Computed values

harmonic transition-state theory on rev-vdW-DF2 gives the conversion of adsorbed CH3CH2OH and adsorbed oxygen into adsorbed CH3CH2O and adsorbed OH on Ru(0001) (remark: this method missed its lab check on barriers) a log10 of the forward rate constant in s⁻¹ (200 °C, per site at unit coverages) of 8.9, a log10 of the forward rate constant in s⁻¹ (300 °C, per site at unit coverages) of 9.5, a log10 of the forward rate constant in s⁻¹ (400 °C, per site at unit coverages) of 9.9 and a log10 of the backward rate constant in s⁻¹ (300 °C, per site at unit coverages) of 9.3.
harmonic transition-state theory on rev-vdW-DF2 predicts that CO* → C* + O* on Mo(110) (remark: this method missed its lab check on barriers) has a log10 of the forward rate constant in s⁻¹ (200 °C) of 3.9, a log10 of the forward rate constant in s⁻¹ (300 °C) of 5.4, a log10 of the forward rate constant in s⁻¹ (400 °C) of 6.4, a log10 of the backward rate constant in s⁻¹ (300 °C, per site at unit coverages) of -9.0 and a log10 of the reaction probability per collision from the gas (300 °C) of 0.0.